DFT results

Formula, Symmetry, System, observed, Functional, Remark, Result
AuCoS2, R-3m, "Rh substituting for Co, 1 in 7", -, DFT-r2SCAN, -, theoretical largest energy gap near the Fermi level 0.576 eV; theoretical HOMO-LUMO gap 0.576 eV
FrSnBr3, Pm-3m, "Al substituting for Sn, 25% Al", -, DFT (LDA), doubtful, theoretical largest energy gap near the Fermi level 0.452 eV
tetragonal Mg2GeSe4, I-42m, "neutral point defect Se_Ge, cell size N_atoms = 35", "undoped Mg2GeSe4 (orthorhombic, Pnma): band gap 2.02 eV (single crystal)", GW (G₀W₀@r2SCAN), -, theoretical largest energy gap near the Fermi level 2.165 eV; theoretical HOMO-LUMO gap 2.165 eV
In8P7Sb, R3m, -, -, CAM-B3LYP, -, theoretical largest energy gap near the Fermi level 2.089 eV; theoretical HOMO-LUMO gap 2.089 eV
Cs2K2OsO4, C2/m, "In substituting for Os, 1 in 4", -, M08-SO, doubtful, theoretical largest energy gap near the Fermi level 2.980 eV; theoretical HOMO-LUMO gap 2.980 eV
orthorhombic AuInTe2, Pbcn, "neutral point defect V_Au, cell size N_atoms = 32", -, HSE06+D3(BJ), -, theoretical largest energy gap near the Fermi level 1.013 eV; theoretical HOMO-LUMO gap 0.000 eV
MgSO4, Pmn21, "Ag substituting for Mg, 1 in 4", -, DD-r2SCANH, -, theoretical largest energy gap near the Fermi level 4.715 eV; theoretical HOMO-LUMO gap 4.442 eV; cell spin magnetic moment 1 μ_B; largest on-site spin moment 0.689 μ_B
monoclinic Ba2BiSbO6, -, "point defect Ge_Bi, 1 of 4 replaced", -, rev-vdW-DF2, -, theoretical largest energy gap near the Fermi level 0.732 eV; theoretical HOMO-LUMO gap 0.000 eV
monoclinic In4Al3P5Sb2, Cm, "point defect Ga_Al (site 3 of 3), x_Ga = 11.1%", -, DD-RSH-CAM, -, theoretical largest energy gap near the Fermi level 1.216 eV; theoretical HOMO-LUMO gap 1.216 eV
beta-PbO2, P42/mnm, "point defect Sc_Pb, 1 of 8 replaced", "undoped PbO2 (β, P42/mnm): optical gap 1.7 eV", HSE12s, -, theoretical largest energy gap near the Fermi level 0.488 eV; theoretical HOMO-LUMO gap 0.000 eV
double perovskite Ca2OsInO6, -, "point defect Al_In, 1 of 4 replaced", -, r2SCAN+D3(BJ)-ATM, not the ground state, theoretical largest energy gap near the Fermi level 0.801 eV; theoretical HOMO-LUMO gap 0.801 eV
monoclinic Cd6SSe3Te2, Pm, "neutral point defect V_Cd (site 5 of 6), cell size N_atoms = 24", -, DFT-r2SCAN, -, theoretical largest energy gap near the Fermi level 1.012 eV; theoretical HOMO-LUMO gap 0.000 eV
Pb3CdSSe3, -, freestanding sheet, -, DFT-PBEsol, -, theoretical largest energy gap near the Fermi level 1.023 eV; theoretical HOMO-LUMO gap 1.023 eV
rhombohedral ordered Sc0.4In0.6N, R3m, "neutral point defect V_Sc (site 2 of 2), cell size N_atoms = 30", -, DFT (LDA), -, theoretical largest energy gap near the Fermi level 0.260 eV; theoretical HOMO-LUMO gap 0.000 eV
perovskite YTiO3, Pnma, -, "band gap 1.0 eV (perovskite, Mott insulator)", HSE12s, doubtful, theoretical largest energy gap near the Fermi level 2.931 eV
triclinic BaCuP2O7, P-1, "neutral point defect V_O (site 6 of 7), cell size N_atoms = 44", -, DFT-HSE06, doubtful: two programs disagree under PBEsol, theoretical largest energy gap near the Fermi level 2.533 eV; theoretical HOMO-LUMO gap 2.533 eV; cell spin magnetic moment 4 μ_B